Calculated properties

compound & symmetry & theory & remark & result \\
\hline
P6222 NbSi2(10-10) on P42/nmc ZrO2(101) & - & r2SCAN+rVV10 with HSE06 band edges & this method failed a lab check: a barrier's change between two metals on one substrate & n-type SBH 1.49 eV; p-type SBH 4.20 eV \\
Im-3m Na(110) on P4/mbm YB4(100) & - & r2SCAN+rVV10 & - & separation work 1.41 J m⁻²; d_min (film–substrate) 2.64 Å; contact potential difference (CPD) -0.876 eV \\
GaCuTi2 & P4/mmm, no. 123 & r2SCAN & - & ΔE_f -0.34 eV per atom \\
cubic Rb2O(111) with a cubic TaC(100) overlayer, fit 3 & - & r2SCAN+rVV10 with HSE06 band edges & this method failed a lab check: a barrier's change between two metals on one substrate & n-type SBH 2.01 eV; p-type SBH 0.735 eV \\
WAlGe & P3212 & r2SCAN & - & mean atomic volume 14.9 Å³ per atom \\
Pm-3m Ca3SnO(110) on F-43m GaAs(110) & - & r2SCAN+rVV10 with HSE06 band edges & - & valence band offset ΔE_v (positive if lower in the substrate) 1.18 eV; conduction band offset ΔE_c (positive if lower in the substrate) 0.118 eV \\
C49-TiSi2 on Ga2AsSb(110) & - & r2SCAN & - & γ_int 0.861 J m⁻² \\
Ba deposited on InGaAs2(001) & - & r2SCAN & - & γ_int -2.10 J m⁻² \\
cubic InP(110) on a cubic LiAlGe(110) substrate & - & r2SCAN+rVV10 with HSE06 band edges & - & valence band offset ΔE_v (positive if lower in the substrate) -1.28 eV; conduction band offset ΔE_c (positive if lower in the substrate) -0.220 eV \\
LaSi deposited on InP(100) & - & r2SCAN with HSE06 band edges & this method failed a lab check: a barrier's change between two contacts on one III–V crystal; this method failed a lab check: a barrier's change between two nitrides or other such compounds on Si or Ge & n-type SBH 0.483 eV; p-type SBH 0.853 eV \\
orthorhombic ScAlO3(100)/trigonal SiO2(01-11) & - & r2SCAN+rVV10 & - & d_min (film–substrate) 1.60 Å \\
hexagonal Mg(10-11)/tetragonal MgSiAs2(100), fit 3 & - & r2SCAN+rVV10 & this method failed a lab check: work of separation & separation work 1.23 J m⁻² \\
La0.5Y0.5Al0.5In0.5O3/LaAlO3 on NdGaO3(001) & - & a dielectric-dependent hybrid + SOC & - & valence band offset ΔE_v (positive if lower in the second layer) -0.242 eV; calculated band gap E_g of the first layer 6.42 eV; calculated band gap E_g of the second layer 5.44 eV \\
I41/amd Mg2NF(101) on I-42d CuGaSe2(110) & - & r2SCAN+rVV10 with HSE06 band edges & - & valence band offset ΔE_v (positive if lower in the substrate) -1.71 eV; conduction band offset ΔE_c (positive if lower in the substrate) 0.603 eV \\
P21/m TaSe3(001) on I-43d Sc4C3(110) & - & r2SCAN+rVV10 & this method failed a lab check: work of separation & separation work 2.09 J m⁻² \\
cubic Mg2Sn(110) on a tetragonal SnO2(110) substrate & - & r2SCAN+rVV10 with HSE06 band edges & - & valence band offset ΔE_v (positive if lower in the substrate) 3.85 eV; conduction band offset ΔE_c (positive if lower in the substrate) 1.04 eV \\